First-principles data

Task: estimate the HSE06 result for S on O's site next to interstitial N in monoclinic HfO2 (P21/c) (remark: S_O–N_i(+8) may not be converged; S_O–N_i can rearrange into a lower defect; a level of S_O–N_i may be missing).
Answer: metastable transition level above valence band (+8/+7) 0.85 eV and metastable transition level below conduction band (+8/+7) 4.83 eV